- alpha-aluminium oxide, F-for-O substitution (F_O), overall spin moment 1 μB when the defect charge is 0, 0 μB when it is -1: HISS (remark: one charge is never the lowest (negative U); it has rearranged away from the named sites; one vibration describes it poorly; such barriers missed their lab check, and real ones can be far lower) classical barrier to electron trapping by the defect in charge state 0, from configuration-coordinate curves 0.12 eV, Eb (Marcus), electron capture, q = 0 0.08 eV